Simulation summary

r²SCAN with HSE06 band edges gives crystalline Hf on amorphous ZrO2 (remark: a learned potential made the glass; doubtful) an EF − Ev at the interface of 4.272 eV.